First-principles data

ωB97X-D3(BJ) predicts that the gas-phase ligand exchange ScCp2Cl + SiH3N(CH3)2 → Sc(N(CH3)2)Cp2 + SiH3Cl has a d(Sc-Cl) for the reacting bond of reactant 1 of 2.37 Å, a first-reactant Mayer bond order for the Sc–Cl bond that undergoes reaction of 1.00, a q(Sc) (Hirshfeld, reactant 1) of 0.44 e, a d(Si–N) of the reacting bond in the second reactant of 1.72 Å, a Mayer bond order of the reacting Si-N bond in the second reactant of 1.11 and a net atomic charge of Si in the second reactant from Hirshfeld analysis of 0.34 e.
ωB97X-D3(BJ) predicts that the gas-phase protolysis ScCp2Cl + HBr → ScCp2Br + HCl has a d(Sc-Cl) for the reacting bond of reactant 1 of 2.37 Å, a first-reactant Mayer bond order for the Sc–Cl bond that undergoes reaction of 1.00, a q(Sc) (Hirshfeld, reactant 1) of 0.44 e, a d(H–Br) of the reacting bond in the second reactant of 1.42 Å and a Mayer bond order of the reacting H-Br bond in the second reactant of 0.99.
ωB97X-D3(BJ) predicts that the encounter complex in the gas-phase protolytic reaction of ScCl3 with CH3CH2OH yielding Sc(CH3CH2O)Cl2 and HCl (singlet) has a distance between the Sc and Cl atoms whose bond is broken in the reaction of 2.30 Å, a Mayer bond order of the Sc–Cl bond broken in the reaction of 1.01, a distance between the H and O atoms whose bond is broken in the reaction of 0.97 Å, a Mayer bond order of the H–O bond broken in the reaction of 0.94, a r(Sc–O) for the bond made in the reaction of 2.14 Å and a scandium-oxygen bond order from Mayer analysis for the bond that the reaction forms of 0.35.